First-principles data

Calculations on a vacancy on the N sublattice (VN) in β-silicon nitride (charge +2, spin 1/2, on the N site with 3 Si at a mean 1.73 Å, about Cs symmetry, nucleus: N with 3 Si at 1.68 to 1.76 Å, 1.68 Å from the atom with the most spin, mean of 2 alike) with PBEsol on HSE06 geometries (remark: this charge is never the stable one) yield an isotropic ¹⁴N hfcc of 11.9 MHz, an axial part b of the ¹⁴N hyperfine interaction (A∥ = a_iso + 2b) of 2.12 MHz, a ¹⁴N quadrupole coupling constant e²qQ/h of -1.81 MHz and a Voronoi spin population of the atom of 0.044 electrons.